Calculated properties

A manganese-on-zinc substitution in zincite (ZnO) (charge +2, spin 3/2, about Cs symmetry, nucleus: Zn with 4 O at 1.93 to 2.13 Å, 3.32 Å from the atom with the most spin, mean of 2 alike) was studied in DD-PBE0 on HSE06 geometries (remark: the isotropic part lacks core polarization), where its isotropic ⁶⁷Zn hyperfine coupling a equals 2.17 MHz and its axial ⁶⁷Zn hyperfine coupling b (A∥ = a + 2b) equals 0.20 MHz.